* Nb_4 cluster on α-Al2O3(0001) hydroxylated with 15.3 bridging OH per nm², unreacted with the surface: DFT-PBEsol (remark: the same calculation in r2SCAN+rVV10 missed its lab check; may include a change of the surface itself; rests on an intact structure that is metastable against reacting with the surface) energy of the heaped or upright form less the flat-lying form -0.06 eV
* 3-atom cobalt nucleus on α-cristobalite SiO2(101) bearing 4.9 single (non-geminal) silanols per nm², unreacted with the surface: DFT-PBEsol (remark: the same calculation in r2SCAN+rVV10 missed its lab check; may include a change of the surface itself; rests on an intact structure that is metastable against reacting with the surface) energy of the heaped or upright form less the flat-lying form -0.14 eV